Simulation summary

Crystal  Space group  System  Method  Remark  Step dipole per period along the edge (positive values lower the work function) [D]
iridium (Ir)  Fm$\bar{3}$m  B step edge (close-packed, triangular microfacet) on the (111) face, obtained from the unreconstructed stepped (553) surface with single-layer steps and 10.2 Å terraces  LDA on rescaled PBEsol geometries  such dipoles came out smaller than the few measured ones  0.214
RuAl  Pm-3m  step along [010] on the Al-ended (100) surface, unreconstructed, one layer high, from the vicinal (201) surface with terraces 6.0 Å wide, second lowest-energy edge termination in PBEsol at midway chemical potentials, whose least coordinated atom is Al with 8 neighbours, with 0.5 fewer Al atoms per period than the crystal and its terraces would have  RPBE on rescaled PBEsol geometries  such dipoles came out smaller than the few measured ones  -0.565